crystal; symmetry; system; method; remark; result
orthorhombic HfCoAs; Pnma, orthorhombic; neutral H at an interstitial site, supercell size: 24 atoms; optB86b-vdW; -; N(E) within ~0.4 eV of E_F 0.484 states/eV per atom
orthorhombic Ni₈Sn₂Sb; Immm, orthorhombic; -; PBEsol; -; "N(E) within ~0.4 eV of E_F 0.792 states/eV per atom; VRH shear modulus G 60.02 GPa; Young's modulus E in the Hill approximation 161.3 GPa; Voigt-Reuss-Hill Poisson ratio ν_VRH 0.344; polycrystalline longitudinal sound velocity 5.170 km s⁻¹; transverse elastic wave velocity in the polycrystal 2.520 km s⁻¹"
Al4Zr2C5; R-3m; Hg substituting for Al (site 1 of 2), 25% Hg; r²SCAN; -; N(E) within ~0.4 eV of E_F 0.192 states/eV per atom
cubic Ce₄Rh₁₂Si; Im-3m, cubic; neutral Si-on-Rh antisite (12-fold site), supercell size: 34 atoms; PBEsol; -; N(E) within ~0.4 eV of E_F 0.859 states/eV per atom
tetragonal CrPd₉Ag₂; P4/mmm, tetragonal; Cu substituting for Pd (site 1 of 4), 1 out of 18; PBEsol; not the ground state; "N(E) within ~0.4 eV of E_F 1.062 states/eV per atom; DOS spin polarization near E_F 20.98 %; total spin magnetic moment of the cell 5.469 μ_B; largest on-site spin moment 2.626 μ_B"
tetragonal Zr₂PtGa₂; P4/mbm, tetragonal; -; MS1; -; N(E) within ~0.4 eV of E_F 0.385 states/eV per atom
tetragonal BaSrMn₂O₅; P4/mmm, tetragonal; Ni substituting for Mn, 1 out of 8; HSE06; "not the ground state; doubtful: the run may have ended in a false, metastable or unconverged electronic or spin state"; "N(E) within ~0.4 eV of E_F 0.092 states/eV per atom; DOS spin polarization near E_F 100 %; total spin magnetic moment of the cell 27 μ_B; largest on-site spin moment 3.446 μ_B"
Ti2Co3Ni4Al5; P4mm; Li substituting for Ni (site 3 of 4), 25% Li; PBEsol; -; "N(E) within ~0.4 eV of E_F 0.679 states/eV per atom; DOS spin polarization near E_F 1.73 %; total spin magnetic moment of the cell 0.287 μ_B; largest on-site spin moment 0.196 μ_B"
monoclinic Ti₃Nb₂CN₄; C2/m, monoclinic; Hf substituting for Ti (next to 2 C and 4 N), Hf doping level: 11.1%; SCAN; -; N(E) within ~0.4 eV of E_F 0.379 states/eV per atom
rhombohedral Y₄Zn₃Ga; R-3m, rhombohedral; neutral Zn vacancy (14-fold site), supercell size: 32 atoms; PBEsol; -; N(E) within ~0.4 eV of E_F 0.832 states/eV per atom
trigonal Co₃Pd₂; P3m1, trigonal; -; LDA; -; "N(E) within ~0.4 eV of E_F 1.064 states/eV per atom; DOS spin polarization near E_F -55.82 %; largest on-site spin moment 1.859 μ_B"
triclinic Ag₃Au₂In; P1, triclinic; -; PBEsol; -; "N(E) within ~0.4 eV of E_F 0.292 states/eV per atom; alloy formation enthalpy from the R32 parent compounds Ag₅In and Au₅In -40.79 meV atom⁻¹"